{"compound": "Pt2Mo-type VNi₂", "space_group": "Immm", "system": "under uniaxial strain of -3% in the [010] direction, other dimensions fixed", "method": "PBEsol", "calculated VBM–CBM gap [eV]": 0.00}
{"compound": "Pd4GeSi3", "space_group": "P21", "method": "r2SCAN", "D_calc [g/cm³]": 7.994, "mean NN distance [Å]": 2.448, "lattice parameter a [Å]": 5.671, "unit-cell edge length b [Å]": 6.244, "lattice parameter c [Å]": 6.836, "angle β between the conventional lattice vectors a and c [deg]": 90.01}